Calculated properties

compound & symmetry & system & theory & result \\
\hline
Hg$_3$S$_2$Se & P3m1 & - & DFT (r2SCAN) & formation energy -0.23 eV per atom \\
HgZnSe$_2$ & P3m1 & +2% axial strain along [0001] at fixed cross-section & DFT (PBEsol) & lowest Γ-point phonon frequency excluding acoustic modes (imaginary reported as negative) 31.60 cm-1 \\
HfPtS$_4$ & P2/m & +2% (100) biaxial strain, out-of-plane dimension fixed & vdW-DF-C09 & strain energy E$_s$ 8.388 meV/atom; mean in-plane stress σ$_∥$ (positive = tensile) 3.267 GPa \\
Ta$_2$Mo$_2$S$_7$Se & P3m1 & under biaxial strain of +0.75% in the (0001) plane & DFT (LDA) & calculated energy band gap 0.00 eV \\
K$_2$SeO & P6$_3$mc & -1.6% [0001] uniaxial strain & DFT (PBEsol) & calculated minimum direct energy gap 0.926 eV \\
Pd$_2$Ni$_2$SiGe$_3$ & Pm & under biaxial strain of +3% in the (001) plane & DFT (PBEsol) & lattice parameter a 5.649 Å; cell parameter along the b axis 3.590 Å; c lattice constant 5.748 Å; ρ$_{calc}$ 8.210 g cm⁻³; average nearest-neighbour interatomic distance 2.396 Å; minimum first-shell distance around Ge 2.402 Å \\
Ba$_2$OI$_2$ & Cmmm & - & MACE-MPA-0+D3(BJ) (machine-learned potential) & B$_0$ 19 GPa \\
Ba$_2$EuSi$_6$ & P$\bar{3}$m1 & - & DFT (PBEsol) & maximum local spin moment 6.469 μ_B \\